formula  space group  theory  modulus of rigidity [GPa]  elastic modulus (E) [GPa]
zinc silicate-III  No. 62  DFT-r2SCAN  38  99
TaAl2  I41/amd  DFT-r2SCAN  90  225